First-principles data

Calculations on OsCu$_{2}$K$_{2}$O$_{6}$ (R$\bar{3}$m) with DFT (r2SCAN) yield a nearest neighbours (Cu–O) of 1.84 Å, a nearest neighbours (Os–O) of 1.88 Å and a nearest neighbours (K–O) of 2.78 Å.

Calculations on ZrLa$_{3}$As$_{4}$ (Cmmm) with r2SCAN+rVV10 yield a nearest neighbours (Zr–As) of 2.83 Å and a nearest neighbours (La–As) of 2.99 Å.

Calculations on Zn$_{2}$VO$_{5}$H (Pnma) with DFT (r2SCAN) yield a nearest neighbours (O–H) of 0.97 Å, a nearest neighbours (V–O) of 1.65 Å and a nearest neighbours (Zn–O) of 1.94 Å.

With r2SCAN+rVV10, we obtain for RhBaS$_{2}$ (Cmcm) a nearest neighbours (Rh–S) of 2.34 Å and a nearest neighbours (Ba–S) of 3.13 Å.

Calculations on MoSnMgO$_{6}$ (P4$_{2}$nm) with DFT (r2SCAN) yield a nearest neighbours (Mo–O) of 1.89 Å, a nearest neighbours (Sn–O) of 2.05 Å and a nearest neighbours (Mg–O) of 2.08 Å.

Calculations on LiMn$_{2}$P$_{4}$O$_{14}$ (P1) with r2SCAN+U yield a nearest neighbours (P–O) of 1.46 Å, a nearest neighbours (Mn–O) of 1.83 Å and a nearest neighbours (Li–O) of 1.90 Å.

Calculations on CaCF (C2/m) with DFT (r2SCAN) yield a nearest neighbours (C–C) of 1.25 Å and a nearest neighbours (Ca–F) of 2.32 Å.

With r2SCAN+rVV10, we obtain for SbF$_{3}$ (C2/m) a nearest neighbours (Sb–F) of 1.94 Å.

With DFT (r2SCAN), we obtain for Co$_{5}$MnTi$_{4}$ (P4/mmm) a nearest neighbours (Ti–Co) of 2.52 Å and a nearest neighbours (Mn–Co) of 2.56 Å.

Calculations on Bi$_{5}$ZnLa$_{8}$ (I$\bar{4}$) with r2SCAN+rVV10 yield a nearest neighbours (La–Zn) of 3.11 Å and a nearest neighbours (La–Bi) of 3.24 Å.

Calculations on Mo2Cr21C6 (Fm-3m) with DFT (r2SCAN) yield a nearest neighbours (Cr–C) of 2.12 Å, a nearest neighbours (Cr–Cr) of 2.41 Å and a nearest neighbours (Mo–Cr) of 2.48 Å.

Calculations on Pb$_{5}$PoS$_{4}$ (Immm) with r2SCAN+rVV10 yield a nearest neighbours (Pb–S) of 2.92 Å and a nearest neighbours (Pb–Po) of 3.07 Å.